DFT results

HfZrO$_{4}$ [Pc], defect pair of a nitrogen atom occupying an oxygen lattice site and an yttrium atom occupying a hafnium lattice site, polar orthorhombic phase, Hf and Zr in alternate (001) planes, charge 0, on the O site with 2 Zr at 2.04 to 2.16 Å and 1 Hf at 2.13 Å, atom: Y with 7 O at 2.17 to 3.02 Å and 1 N at 2.40 Å, part of the defect by PBEsol ΔSCF on r2SCAN geometries (remark: such values missed their lab check, which had only other elements) -> Y 3d binding energy minus that of yttrium substituting for hafnium in charge state -1 0.15 eV